DFT results

| formula | space group | case | functional | remark | result |
|---|---|---|---|---|---|
| gold interstitial in amorphous Ta₂N | - | initially placed in the largest voids and relaxed, averaged over sites | DFT (r2SCAN) | a learned potential made the glass | QTAIM charge of Au at the saddle point of the hop with the smallest migration barrier -1.24 e; volume of the Bader basin of Au at the easiest hop's saddle 22.3 Å^3; on-site magnetic moment of gold at the saddle point of the lowest-activation-energy hop 0.0 μB; d_min(Au–X), X = any atom, at the lowest-energy-barrier saddle point 2.48 Å |
| tungsten mononitride | Pm3̄m | Au(W) | DFT (r2SCAN) | - | q_Bader(Au) 0.20 e; magnetic moment on the Au atom 0.0 μB; relaxation volume 3.9 Å^3; d_min(Au-N) 2.17 Å |
| dimolybdenum nitride | I4₁/amd | Au(Mo) | DFT (r2SCAN) | - | q_Bader(Au) -0.42 e; magnetic moment on the Au atom 0.0 μB; relaxation volume 6.3 Å^3; d_min(Au-N) 2.37 Å; d_min(Au-Mo) 2.68 Å |